BaAl2S4 in Ama2, wavelength: 1550 by at 1550 nm, r²SCAN carried to HSE06's gap by Miller's rule -> largest effective NLO coefficient among phase-matching directions at 1550 nm 2.12 pm/V, NLO FOM d²/n³ (phase-matched, 1550 nm) 0.555 pm²/V², orientationally averaged second-order non-linear coefficient d for a 1550 nm pump 1.81 pm/V, maximum second-order NLO coefficient d with the second harmonic co-polarized with the 1550 nm pump 2.90 pm/V